Calculated properties

(101) face of alpha-cristobalite SiO2 carrying 4.9 hydroxyls per square nanometre as single silanols, Y atom (bonded to 15 C, and to O of the surface) of intact adsorbed Y(MeCp)3, adsorbate coverage of 0.61 per nm² by HSE06 ΔSCF on r2SCAN+rVV10 geometries (remark: its lab check passed, but had no case like this; its calibration, in a metal, may not carry over; less sure for a transition metal in a compound) => core-level Y 3d5/2 binding energy (from the vacuum level of the adsorbate-free surface, calibrated to one measured line) 162.06 eV
fluorinated (111) face of bixbyite-structured Y2O3 carrying 9.3 fluorine atoms per square nanometer, surface Y atom (bonded to 4 O and 2 F; 0.9 Å below the surface's top heavy atom) by r2SCAN ΔSCF on r2SCAN+rVV10 geometries (remark: its lab check passed, but had no case like this; one of several forms of this termination; its calibration, in a metal, may not carry over; less sure for a transition metal in a compound) => core-level Y 3d5/2 binding energy (from the vacuum level, calibrated to one measured line) 161.91 eV
gaseous tris(ethylcyclopentadienyl)yttrium (Y(EtCp)3), Y atom (bonded to 15 C), free gas-phase molecule by r2SCAN ΔSCF on r2SCAN+rVV10 geometries (remark: its lab check passed, but lacked some of these elements; its calibration, in a metal, may not carry over; less sure for a transition metal in a compound) => core-level Y 3d5/2 binding energy (from the vacuum level, calibrated to one measured line) 162.31 eV